{"formula": "SiH3F(a) → SiH2F(a) + H(a) on the Si-terminated (111) face of CoSi2", "xc": "optB88-vdW//rev-vdW-DF2", "remark": "not checked against measurements", "energy change of the surface reaction, each species adsorbed on its own [eV]": -0.84}
{"formula": "bare WC(0001), ending in W", "case": "etch step Cl2(g) → 2 Cl (each on 3 W) (Cl2 breaking its Cl-Cl bond), periodic surface cell, 0.88 nm² in area", "xc": "rev-vdW-DF2//r²SCAN+rVV10", "remark": "not checked against measurements", "reaction energy from the separated reactants to the product [eV]": -5.78}
{"formula": "otherwise H-covered 4H-SiC(000-1) with bilayer steps", "case": "reaction Br* + H* → HBr(g) (recombinative desorption) at an atom of a step's edge and the lower terrace's nearest (Si-Br and C-H), 2.62 nm² cell", "xc": "HSE06-D3(BJ)//r²SCAN+rVV10", "remark": "not checked against measurements; other bonds change too", "reaction energy with products at infinite separation [eV]": 4.85, "reaction energy, final state = products on the surface before desorption [eV]": 4.01, "desorption energy E_des (gaseous product) [eV]": 0.84}
{"formula": "amorphous SiO2 with 4.1 OH/nm²", "case": "reaction [C2H3O2]* + HfCp2Cl2 → Cl* + [C2H3O2]Hf(C5H5)2Cl (HfCp2Cl2 = dichlorobis(cyclopentadienyl)hafnium) at a full inhibitor layer of acetic acid (bound by AcOH + OH* → C2H3O2* + H2O; 3.4 per nm²), 1.45 nm² of surface per supercell", "xc": "HSE06-D3(BJ)//r²SCAN+rVV10", "remark": "not checked against measurements; one patch of a glass that a learned potential made; the slab has a lower form", "energy of the separated products relative to the separated reactants [eV]": 0.45}
{"formula": "SiH2Cl(a) → SiH2(a) + Cl(a) on the Si-terminated (110) face of Mo3Si", "xc": "optB88-vdW//rev-vdW-DF2", "remark": "not checked against measurements", "energy change of the surface reaction, each species adsorbed on its own [eV]": -0.04}
{"formula": "SiClF2* dissociation to SiClF* + F* over the hexagonal MoSi2(10-11) surface with Si termination", "xc": "r²SCAN+rVV10//rev-vdW-DF2", "remark": "not checked against measurements", "energy change of the surface reaction, each species adsorbed on its own [eV]": -0.16}
{"formula": "I loss from cyclo[C(CH2CH3)(SiI2)CHCHCHCH]* to the surface, giving cyclo[C(CH2CH3)(SiI)CHCHCHCH]* + I*, on Ni/Si-terminated NiSi(111)", "xc": "r²SCAN+rVV10//rev-vdW-DF2", "remark": "not checked against measurements", "energy change of the surface reaction, each species adsorbed on its own [eV]": -0.59}
{"formula": "non-crystalline Si3N4 with 4.3 surface NH2 and 4.3 surface NH per square nanometer", "case": "reaction C6H4N3* + H* → benzotriazole at a full inhibitor layer of benzotriazole (bound by benzotriazole + NH2* → C6H4N3* + NH3; 3.4 per nm²), 1.16 nm² of surface per supercell", "xc": "HSE06-D3(BJ)//r²SCAN+rVV10", "remark": "r2SCAN+rVV10 missed its lab check on layers' densities and losses; its edge-sharing tetrahedra may be unusually reactive; one patch of a glass that a learned potential made; the slab has a lower form", "ΔE_rxn (adsorbed products) [eV]": 3.39, "reaction energy with products at infinite separation [eV]": 3.89, "desorption energy E_des of the gas-phase product [eV]": 0.51}
{"formula": "*CH2NH2 → *CH2NH + *H on theta-CuAl2(001) (Al-terminated)", "xc": "rev-vdW-DF2", "remark": "not checked against measurements", "energy change of the surface reaction, each species adsorbed on its own [eV]": -0.52}
{"formula": "reaction SiF* + H* → HF* + Si* on Mo(321)", "xc": "rev-vdW-DF2", "remark": "not checked against measurements", "energy change of the surface reaction, each species adsorbed on its own [eV]": 1.41}
{"formula": "ligand-loss step on Al/Rh-terminated RhAl(110) (Rh(CH3C(CH2)CH3)F5* → RhF5* + CH3C(CH2)CH3*)", "xc": "RPBE//rev-vdW-DF2", "remark": "this method puts whole depositions too far uphill", "energy change of the surface reaction, each species adsorbed on its own [eV]": -0.62}
{"formula": "RuO(C6H6)(ads) → RuO(ads) + C6H6(ads) on Ru(0001)", "xc": "RPBE//rev-vdW-DF2", "remark": "this method puts whole depositions too far uphill", "energy change of the surface reaction, each species adsorbed on its own [eV]": -0.69}
{"formula": "amorphous Ta2O5 with 4.7 OH/nm²", "case": "reaction [C2H5O]* + Ru(tmm)(CO)3 → [C2H5O]Ru(tmm)(CO)2* + CO (Ru(tmm)(CO)3 = tricarbonyl(trimethylenemethane)ruthenium) at a full inhibitor layer of ethanol (bound by EtOH + OH* → C2H5O* + H2O; 4.7 per nm²), 1.27 nm² of surface per supercell", "xc": "optB88-vdW//r²SCAN+rVV10", "remark": "not checked against measurements; one patch of a glass that a learned potential made; the slab has a lower form", "energy of the separated products relative to the separated reactants [eV]": 1.42}
{"formula": "elementary step *AlH3 + *RhCl3 → *AlH3Cl + *RhCl2 on the Rh(111) surface", "xc": "rev-vdW-DF2", "remark": "this method puts whole depositions too far uphill", "energy change of the surface reaction, each species adsorbed on its own [eV]": -0.90}
{"formula": "Si(100) (2×1) reconstructed surface with every dimer atom capped by one H", "case": "reaction Ru(C6H6)(chd) → RuC12H14(H)* (in which its Ru-C bond parts, with what it took from the surface in brackets; Ru(C6H6)(chd) = (benzene)(1,3-cyclohexadiene)ruthenium), 1.18 nm² of surface per supercell", "xc": "HSE06-D3(BJ)//r²SCAN+rVV10", "remark": "not checked against measurements", "energy of the adsorbed products relative to the separated reactants [eV]": -0.62}
{"formula": "reaction Ir(MeCp)(chd)* → Ir(cyclo[C(CH2)CHCHCHCH])(chd)* + H* on Ir(111)", "case": "chd: 1,3-cyclohexadiene", "xc": "optB88-vdW//rev-vdW-DF2", "remark": "this method puts whole depositions too far uphill", "energy change of the surface reaction, each species adsorbed on its own [eV]": -2.63}
{"formula": "bare Cu(111) surface", "case": "reaction Hf(OtBu)4 → Hf(OtBu)3* + OtBu* (Hf(OtBu)4 = tetrakis(tert-butoxo)hafnium) at a full inhibitor layer of acetylacetone (enol) (bound by Hacac → C5H7O2* + ½ H2; 2.7 per nm²), less one molecule per cell,, 1.48 nm² of surface per supercell", "xc": "optB88-vdW//r²SCAN+rVV10", "remark": "not checked against measurements; a product has no bond to the surface, and might desorb; includes a rearrangement of the surface; the inhibitors move aside, over an unknown barrier", "energy of the adsorbed products relative to the separated reactants [eV]": -2.16}
{"formula": "AlBr2I* → AlBrI* + Br* step on the Al-terminated γ-TiAl(110) slab", "xc": "rev-vdW-DF2", "remark": "this method puts whole depositions too far uphill", "energy change of the surface reaction, each species adsorbed on its own [eV]": 0.02}
{"formula": "reaction Ni(tmeda)Cl* + Al(CH3)3Cl* → Ni(tmeda)(CH3)Cl* + Al(CH3)2Cl* on Al/Ni-terminated NiAl(110)", "case": "tmeda: tetramethylethylenediamine", "xc": "r²SCAN+rVV10//rev-vdW-DF2", "remark": "this method puts whole depositions too far uphill; a bond is so stretched that an adsorbate may be little more than its pieces", "energy change of the surface reaction, each species adsorbed on its own [eV]": 0.11}
{"formula": "*CH3CH2CH2 → *CH3CHCH2 + *H over W(110)", "xc": "optB88-vdW//rev-vdW-DF2", "remark": "not checked against measurements", "energy change of the surface reaction, each species adsorbed on its own [eV]": -0.54}
{"formula": "vitreous SrTiO3", "case": "reaction Sr-O + H2O → Sr-OH + H-O of one molecule with one Sr-O bond, attack at Sr in 7-fold O coordination, breaking a typical 2.65 Å bond to O, which has 1 Ti and 3 Sr nearest neighbors and bond angles of 101°, 116° and 125° with that bond", "xc": "r²SCAN+rVV10", "remark": "this method missed its lab check on reaction energies; a learned potential made the glass; other bonds change too; the search is unsure in glasses with a metal", "energy of reaction from the separated gas molecule and glass, negative when energetically favored [eV]": -0.56}
{"formula": "reaction CoO(iPr-amd)* → Co(iPr-amd)* + O* on Co(0001)", "case": "iPr-amd: N,N'-diisopropylacetamidinate", "xc": "RPBE//rev-vdW-DF2", "remark": "this method puts whole depositions too far uphill", "energy change of the surface reaction, each species adsorbed on its own [eV]": 0.15}
{"formula": "amorphous Y2Si2O7", "case": "reaction Si-O + H2O → Si-OH + H-O of one molecule with one Si-O bond, at one 1.62 Å bond picked as typical, with the attacked Si bonded to 4 O, and the leaving O to 1 Si and 2 Y at angles of 96° and 122° to the bond", "xc": "r²SCAN on r²SCAN+rVV10 geometries", "remark": "the same calculation in r2SCAN+rVV10 missed its lab check on reaction energies; a learned potential made the glass; other bonds change too; the search is unsure in glasses with a metal; the molecule splits at another bond first; the attacked bond doesn't fully break", "energy of reaction from the separated gas molecule and glass, negative when energetically favored [eV]": 1.22}
{"formula": "the reaction SiI2N(CH3)2* → SiIN(CH3)2* + I* on Si-terminated TiSi(210) (axes b < c < a)", "xc": "RPBE//rev-vdW-DF2", "remark": "not checked against measurements", "energy change of the surface reaction, each species adsorbed on its own [eV]": -0.04}